Simulation summary

The band of the O-H stretch of weakly hydrogen-bonded OH bonded to Si (one mode per cell) at the reacting site after the step O-Hf(OMe)3* + H2S → O-Hf(OMe)2(SH)* + MeOH (earlier: Hf(OMe)4 monomer binds at O-H and loses OMe as MeOH) on hydroxylated α-cristobalite SiO2(101) (single silanols, 4.9 OH/nm²) (computational cell 1.6 nm² in area) was studied in GGA-PBEsol (remark: such values missed their lab check in r2SCAN+rVV10; the product may have lower forms), where its harmonic frequency equals 3385 cm⁻¹.

Within r2SCAN+rVV10, the band of the scissor of BH2 bonded to Si and Sn (one mode per cell) at the reacting site after the step BH3(g) → BH2* + H* (at the two atoms of one dimer (bare Si and bare Sn)) on clean Si(001)-2×1 (2.4 nm² cell) (remark: the product may have lower forms) is found to have a harmonic frequency of 1063 cm⁻¹ and a harmonic frequency with H replaced by D of 789 cm⁻¹.